Computed values

Zr4HfN(110) surface (space group P-1), 7.4 Å thick by HSE03 → work function 3.55 eV
Cu2Pd3Mg(10-10) surface (space group P-3m1), 3.7 Å thick by r2SCAN+SOC (remark: doubtful: the k-mesh, or the interpolation on it, may be too coarse) → work function 4.69 eV